With PBEsol at r²SCAN's lattice, we obtain for Al on Ti's site next to N on O's site in anatase TiO2 (I41/amd) (charge +4, C1 symmetry) (remark: the structure may be metastable in r2SCAN) an average N–O bond length over 2 bonds to the defect N of 1.269 angstrom and an average Al–O bond length over 2 bonds to the defect Al of 1.767 angstrom.